Within HSE06 on r2SCAN+rVV10 geometries, a 180° domain wall of (010) orientation in HfO₂ in its polar orthorhombic Pca2_1 structure (with the tetragonal pattern reversed and the polar layers in register, which is locally Pbca, strained across the polar axis by 0% along a and +3% along b) (remark: not checked against measurements) is found to have a wall energy of 5.9 mJ/m² and a collective domain-wall motion barrier (one step, O crossing the cation plane) of 295.4 mJ/m².
the gas-phase dissociation GeCl(NMe2)2⁻ → GeCl(NMe2)⁻ + NMe2 was studied in ωB97M-V//ωB97X-D3(BJ) (remark: not checked against measurements), where its fragmentation energy at 0 K equals 2.81 eV.
Within ωB97M-V//ωB97X-D3(BJ), the gas-phase dissociative electron attachment e⁻ + CoH2 → CoH + H⁻ (remark: not checked against measurements) is found to have a 0 K thermochemical threshold energy of 1.59 eV.
The point defect Ti_Ta in Ta₃N₅ (space group Cmcm) (4c site, 6-fold coordinated by nitrogen, average site–N distance 2.08 Å) was studied in r²SCAN, where its Bader charge of the Ti atom in charge state +3 equals 2.07 e and its Bader charge of the Ti atom in charge state -1 equals 2.15 e.